Simulation summary

When SrMg2N2 (P63/mmc) is calculated with r2SCAN+rVV10, the crystallographic density Dx is 3.85 g/cm³, the E_hull (compound itself excluded from the hull) is 21 meV atom⁻¹ and the cohesive energy Ec is 3.94 eV atom⁻¹. When KAl2As2 (R-3m) is calculated with r2SCAN+rVV10, the crystallographic density Dx is 3.17 g/cm³, the E_hull (compound itself excluded from the hull) is 120 meV atom⁻¹, the cohesive energy Ec is 3.41 eV atom⁻¹ and the density of states at the Fermi level is 0.22 per eV per atom. We ran DFT (r2SCAN) on BaIF (Pnma, no. 62) and found that its crystallographic density Dx is 4.86 g/cm³, its E_hull (compound itself excluded from the hull) is 41 meV atom⁻¹ and its cohesive energy Ec is 4.55 eV atom⁻¹. In the lab, BaIF (P4/nmm) shows a density of 5.45 g/cm³ (Eu-doped). We ran DFT (r2SCAN) on MoO₃·H₂O (P2₁, no. 4) and found that its crystallographic density Dx is 3.69 g/cm³, its E_hull (compound itself excluded from the hull) is 0 meV atom⁻¹ and its cohesive energy Ec is 4.73 eV atom⁻¹. Experimentally, H2MoO4 (phase not stated) has a density of 3.112 g/cm³.